Computed values

ZrIrAs (Imm2), (100) surface, 4.1 Å film
functional: PBEsol
density of states within about 0.2 eV of the Fermi energy: 0.830 states/eV per atom

tetragonal PdRuTi4(101) (P4/mmm), slab thickness = 5.8 Å
functional: WC
density of states within about 0.2 eV of the Fermi energy: 1.162 states/eV per atom

orthorhombic SnAu3In(100) (Pmmn), slab thickness = 7.4 Å
functional: PBEsol
density of states within about 0.2 eV of the Fermi energy: 0.428 states/eV per atom

rhombohedral TaZr3C2N2 (R-3m)
functional: SG4
density of states within about 0.2 eV of the Fermi energy: 0.299 states/eV per atom

Y2ZnAl (P4/mmm), (110) surface, 5.0 Å film
functional: PBEsol
remark: doubtful
density of states within about 0.2 eV of the Fermi energy: 1.117 states/eV per atom

AuCu (I41/amd), (110) surface, 12.0 Å film
functional: rev-vdW-DF2
density of states within about 0.2 eV of the Fermi energy: 0.291 states/eV per atom

cubic In2Rh (Fm-3m)
functional: LDA
density of states within about 0.2 eV of the Fermi energy: 0.534 states/eV per atom
mean carrier speed at the Fermi energy: 8.144 10⁵ m/s

Ir8Al (I4/mmm), (001) surface, 3.8 Å film
functional: PBEsol
density of states within about 0.2 eV of the Fermi energy: 1.693 states/eV per atom

Sc2RhGa3 (P63/mmc), (10-10) surface, 13.6 Å film
functional: optB88-vdW
density of states within about 0.2 eV of the Fermi energy: 0.568 states/eV per atom

monoclinic InIr (C2/m)
functional: PBEsol
density of states within about 0.2 eV of the Fermi energy: 0.639 states/eV per atom

La4Pd2Sn5 (C2/m), (110) surface, 4.3 Å film
functional: r2SCAN
density of states within about 0.2 eV of the Fermi energy: 0.813 states/eV per atom

orthorhombic SrBaGe3(001) (Cmcm), slab thickness = 6.3 Å
functional: r²SCAN+SOC
density of states within about 0.2 eV of the Fermi energy: 0.588 states/eV per atom

cubic MnTa(110) (Pm-3m), slab thickness = 8.6 Å
functional: PBEsol
density of states within about 0.2 eV of the Fermi energy: 0.873 states/eV per atom
electron spin polarization in an energy window around E_F: -18.45 %
largest atomic spin magnetic moment: 1.017 μB

orthorhombic Al5Pd2Ba (Immm)
functional: r2SCAN
density of states within about 0.2 eV of the Fermi energy: 0.310 states/eV per atom

ZnNi4, (110) film, t_film ≈ 12 Å, surface ∥ parent {210}_cubic, outermost Ni → Pt
functional: PBEsol
density of states within about 0.2 eV of the Fermi energy: 1.306 states/eV per atom
electron spin polarization in an energy window around E_F: -56.16 %
largest atomic spin magnetic moment: 0.499 μB

VCo, (110) film, about 10 Å thick, with copper in place of the outermost cobalt
functional: r2SCAN
density of states within about 0.2 eV of the Fermi energy: 0.665 states/eV per atom
electron spin polarization in an energy window around E_F: 51.99 %
largest atomic spin magnetic moment: 1.799 μB